DFT results

With LDA, we obtain for a (10-10)-oriented film of CaSn2 (thickness t ≈ 12 Å) (remark: doubtful) a vacuum work function of 4.56 eV.
With r²SCAN+SOC, we obtain for tetragonal In2Rh2Sn(101) (P4/mbm) (11.4-Å-thick slab) a vacuum work function of 4.49 eV.